{"formula": "an extra F atom in amorphous Ta50Si20N30", "case": "mean over cells, without zero-point energy", "xc": "PBEsol on rescaled r2SCAN geometries", "remark": "not checked against measurements; a most stable site has a host atom moved to another place, and a lower one may have been missed; the glass itself settled at a site, which makes this unsure; for H in metallic glasses such barriers are mostly above the measured ones; a learned potential made the glass", "activation barrier for diffusion [eV]": 2.53}
{"formula": "additional Ar atom in a-WN", "case": "in one cell, at the highest saddle of the easiest endless path, with nearby atoms W 2.22, N 2.35, N 2.41, W 2.47, N 2.54 Å away, without zero-point energy", "xc": "PBEsol on rescaled r2SCAN geometries", "remark": "not checked against measurements; a most stable site has a host atom moved to another place, and a lower one may have been missed; for H in metallic glasses such barriers are mostly above the measured ones; a learned potential made the glass", "activation barrier for diffusion [eV]": 4.68}
{"formula": "additional Cl atom in a-Ta4N", "case": "not ZPE-corrected, mean across cells", "xc": "r2SCAN", "remark": "not checked against measurements; a most stable site has a host atom moved to another place, and a lower one may have been missed; for H in metallic glasses such barriers are mostly above the measured ones; a learned potential made the glass", "activation barrier for diffusion [eV]": 2.99}
{"formula": "additional S atom in a-TiSi", "case": "in one cell, at the highest saddle of the easiest endless path, with nearby atoms Ti 2.16, Si 2.33, Ti 2.42, Si 2.43, Ti 2.45 Å away, without zero-point energy", "xc": "PBEsol on rescaled r2SCAN geometries", "remark": "not checked against measurements; a site's energy may be too low, if the glass itself settled; a most stable site has a host atom moved to another place, and a lower one may have been missed; for H in metallic glasses such barriers are mostly above the measured ones; a learned potential made the glass", "activation barrier for diffusion [eV]": 2.67}
{"formula": "additional Cl atom in a-Ta50C25N25", "case": "in one cell, at the highest saddle of the easiest endless path, with nearby atoms Ta 2.44, Ta 2.48, C 2.49, Ta 2.51, Ta 2.62, N 2.70, C 2.76, N 2.77, C 2.79, Ta 2.83, Ta 3.00 Å away, without zero-point energy", "xc": "PBEsol on rescaled r2SCAN geometries", "remark": "not checked against measurements; a site's energy may be too low, if the glass itself settled; a most stable site has a host atom moved to another place, and a lower one may have been missed; for H in metallic glasses such barriers are mostly above the measured ones; a learned potential made the glass", "activation barrier for diffusion [eV]": 5.45}
{"formula": "additional B atom in a-WN", "case": "not ZPE-corrected, mean across cells", "xc": "r2SCAN", "remark": "not checked against measurements; a most stable site has a host atom moved to another place, and a lower one may have been missed; one hop may have a higher saddle; an unconverged hop may be higher; for H in metallic glasses such barriers are mostly above the measured ones; a learned potential made the glass", "activation barrier for diffusion [eV]": 3.28}
{"formula": "an extra C atom in amorphous Mo2C", "case": "in one cell, at the highest saddle of the easiest endless path, with nearby atoms C 1.41, Mo 2.02, Mo 2.11, Mo 2.22, Mo 2.32, Mo 2.46 Å away, without zero-point energy", "xc": "r2SCAN", "remark": "not checked against measurements; a most stable site has a host atom moved to another place, and a lower one may have been missed; exchange with the host's own atoms wasn't searched, and may be easier; for H in metallic glasses such barriers are mostly above the measured ones; a learned potential made the glass", "activation barrier for diffusion [eV]": 2.69}
{"formula": "additional O atom in a-Ta50N32O18", "case": "single amorphous cell, rate-limiting saddle of the minimum-barrier percolation path, nearby Ta at 1.93, 1.97, 2.30 and 2.41 Å, without ZPE correction", "xc": "PBEsol on rescaled r2SCAN geometries", "remark": "not checked against measurements; the glass itself settled at a site, which makes this unsure; a most stable site has a host atom moved to another place, and a lower one may have been missed; the chain of hops may not join up in DFT; exchange with the host's own atoms wasn't searched, and may be easier; for H in metallic glasses such barriers are mostly above the measured ones; a learned potential made the glass", "activation barrier for diffusion [eV]": 1.99}